Calculated properties

At the HSE06 with spin–orbit coupling level, hole carriers in Ag₂Hf(BO₃)₂ (C2/m) shows a 600 K Seebeck coefficient when doped to 1e+18 carriers per cubic centimeter of 752 μV K⁻¹, a 600 K Seebeck coefficient when doped to 1e+19 carriers per cubic centimeter of 553 μV K⁻¹, a 600 K Seebeck coefficient when doped to 1e+20 carriers per cubic centimeter of 357 μV K⁻¹ and a 600 K Seebeck coefficient when doped to 1e+21 carriers per cubic centimeter of 174 μV K⁻¹.